| compound | functional | remark | E$_{seg}$ relative to the most stable bulk Al site (negative = bound) [eV] |
|---|---|---|---|
| Ti diffusion along the Σ11 (332)[1-10] symmetric tilt grain boundary in fcc Al | RPBE | the same calculation in r2SCAN missed its lab check | -0.03 |